First-principles data

GaIrRuTa in I-4m2 was studied in r²SCAN, where its V/N equals 14.8 Å³/atom.
PdAuAl4 in P4/mmm was studied in r²SCAN, where its V/N equals 17.6 Å³/atom.